When Al₃NiPt₂TiHf₂ [Amm2] is calculated with r2SCAN, the mean separation ⟨d⟩ between titanium and its 11 closest neighbors is 2.858 angstrom.